Calculations on the La-Ag-Cu compound LaAgCu [C2/m] with PET-OMAD-S (machine-learned potential) yield a K0 of 78 GPa.
With PET-OMat-S (machine-learned potential), we obtain for ZrTi3Fe2As3 (zirconium titanium iron arsenide) [Amm2] a K0 of 137 GPa.
With GGA-PBEsol, we obtain for Rb2K2Mg4BiSb3 [I4mm] a K0 of 22 GPa.
With PET-MAD-S 1.6 (machine-learned potential), we obtain for Y5TiN6 (yttrium titanium nitride) [C2/m] a K0 of 161 GPa.
Calculations on Hg3S2Se [Cmc21] with GGA-PBEsol yield a K0 of 57 GPa.
With GGA-PBEsol, we obtain for the Cr-Pt compound CrPt4 [I4/m] a K0 of 260 GPa.
Calculations on Ba2F5 [Ibam] with GGA-PBEsol yield a K0 of 62 GPa.
With MACE-MPA-0 (machine-learned potential), we obtain for NbVW2Ti4C8 [C2/m] a K0 of 307 GPa.
With MACE-MPA-0 (machine-learned potential), we obtain for ZrTa7C4 (zirconium tantalum carbide) [P3m1] a K0 of 259 GPa.
Calculations on WPt5Zn4 [P4/mmm] with GGA-PBEsol yield a K0 of 217 GPa.
Calculations on BaAl2Ga2O7 (barium aluminum gallium oxide) [P63/m] with r²SCAN yield a K0 of 160 GPa.
With r²SCAN, we obtain for MnCoPd2Ni8 [I4mm] a K0 of 196 GPa.